Simulation summary

Compound, Space group, Theory, Remark, Formation energy [eV per atom]
ordered Ba0.5Ca0.5Se3, #38, PET-OMat-S+D3(BJ) (machine-learned potential), -, -0.9
TiMo3S2Se6, #156, LDA, doubtful: it includes the strain energy of another functional's geometry, -0.9
LiCd2GaTe4, #121, HSE06, -, -0.7
Ba2CuSi, #160, SCAN, doubtful: it includes the strain energy of another functional's geometry, -0.3
HfTaN2, #164, PBEsol, -, -1.3
Ba2AgCuAs2, #187, r2SCAN, -, -0.9
Cu2HfAs2, #164, MACE-MPA-0 (machine-learned potential), -, -0.4
GaAl3Sb3As, #6, PET-OMAD-S (machine-learned potential), -, -0.2